Simulation summary

- HfTaVSi6 [P2]: PET-OMAD-S (machine-learned potential) bulk modulus 161 GPa
- MgAgAl [Cmcm]: EAM (force field) bulk modulus 62 GPa
- NbCoGa2 [P4/mmm]: DFT-HSE06 bulk modulus 150 GPa
- ScPdAuSn [F-43m]: PET-MAD-S 1.6 (machine-learned potential) bulk modulus 100 GPa
- Ba2MgAu [P4/mmm]: DFT-HSE06 bulk modulus 21 GPa
- Lu2TiO5 [C2/c]: DFT-PBEsol bulk modulus 162 GPa
- MgBeSn2P2As2 [P1]: PET-OMat-S (machine-learned potential) bulk modulus 57 GPa
- BaRuCdH6 [Cm]: PET-OMAD-S+D3(BJ) (machine-learned potential) bulk modulus 59 GPa
- La5Ta2O12 [C2/m]: SevenNet-l3i5 (machine-learned potential) bulk modulus 135 GPa
- W3VC4 [Pmm2]: PET-OMat-S (machine-learned potential) bulk modulus 351 GPa
- RbMgZnBO3Br2 [R3]: DFT-PBEsol bulk modulus 32 GPa
- CaNi2P2 [I4/mmm]: PET-OMAD-S (machine-learned potential) bulk modulus 124 GPa
- ZrVInC [P-3m1]: DFT-PBEsol bulk modulus 135 GPa
- Sr3TiSn2O9 [P-3m1]: DFT-HSE06 bulk modulus 176 GPa
- Na2TlInCl4 [P2/m]: DFT-PBEsol bulk modulus 23 GPa
- NbCoSi [F-43m]: PET-OMat-S (machine-learned potential) bulk modulus 204 GPa
- HfZr3O [Pm-3m]: MACE-MPA-0 (machine-learned potential) bulk modulus 125 GPa
- MoCrN [P4/nmm]: HSE12s bulk modulus 355 GPa
- LaNiCuSi [P-6m2]: PET-OMat-S (machine-learned potential) bulk modulus 94 GPa
- Sc2AlO [P63/mmc]: HSE12s bulk modulus 119 GPa
- BeZn2STe2 [P63mc]: PET-OMAD-S (machine-learned potential) bulk modulus 58 GPa
- La2ZnCu3 [Pmm2]: PET-OMat-S (machine-learned potential) bulk modulus 60 GPa
- Ag3NbS2Se2 [Cmm2]: PET-OMat-S (machine-learned potential) bulk modulus 23 GPa
- InAl2Te3 [C2/m]: rVV10 bulk modulus 23 GPa
- ZnBeSi2As4 [I-4]: DFT-PBEsol bulk modulus 79 GPa
- Nb3WCN2 [Imm2]: PET-MAD-S 1.6 (machine-learned potential) bulk modulus 270 GPa
- Zr3CuZn2 [P4/mmm]: DFT-PBEsol bulk modulus 121 GPa
- YTeH [P63/mmc]: PET-OMat-S (machine-learned potential) bulk modulus 54 GPa
- BaCd2F6 [Immm]: PET-MAD-S 1.6 (machine-learned potential) bulk modulus 85 GPa
- ScIr2Ga2 [I4/mmm]: DFT-PBEsol bulk modulus 158 GPa
- InGa3NAs3 [Pm]: DFT-HSE06 bulk modulus 80 GPa
- BaPdO3 [R-3]: DFT-PBEsol bulk modulus 104 GPa